ωB97M-V//ωB97X-D3(BJ) gives the loss of H⁻ from SiH<sub>3</sub>Br on gas-phase electron attachment to leave neutral SiH<sub>2</sub>Br (remark: not checked against measurements) a thermochemical threshold energy at 0 K of 3.11 eV.

B2GP-PLYP-D3(BJ)//ωB97X-D3(BJ) gives gaseous RuOCl⁻ (quintet, anion of: chlorooxoruthenium) (remark: the singlet is spin-contaminated, so the true gap may differ much) an electronic energy of the singlet relative to the quintet of 0.40 eV.

HSE06-D3//r²SCAN+rVV10 predicts that AlMe3 adsorbed on bare β-Si3N4(0001) (associative (non-dissociative) adsorption at 0.67 nm⁻²) (remark: not checked against measurements; the surface is metastable, as it has a lower form; at best metastable, as a reacted form is lower in r2SCAN+rVV10) has an adsorption energy (against half a free Al2Me6 molecule) of -2.65 eV.

rev-vdW-DF2 on r²SCAN+rVV10 geometries gives one W atom on free-standing monolayer 1H-MoS2 with Nb in place of one Mo (remark: the same calculation in r2SCAN+rVV10 missed its lab check; the path crosses beside the opening) an energy relative to the free atom (at the transition state for passing through) of -2.06 eV and an energy relative to an adatom on the pristine sheet (at the transition state for passing through) of 0.07 eV.